one Se atom on free-standing monolayer h-BN with a Stone–Wales defect (two-sided asymmetry of the relaxed defect, with one side defined as upper) was studied in transition-state theory on rev-vdW-DF2 on r2SCAN+rVV10 geometries (remark: not checked against measurements; bonds of the sheet break open; new bonds form within the sheet; a lower site may be missing; the atom heals the defect; the atom probably desorbs more easily than it passes; rough, by a factor of ten or more; no tunnelling), where its log10 of the rate of crossing the barrier through the sheet in s⁻¹ (from where it lands from above, 25 °C) equals -49.1 and its log10 of the rate of crossing the barrier through the sheet in s⁻¹ (from where it lands from above, 400 °C) equals -15.0.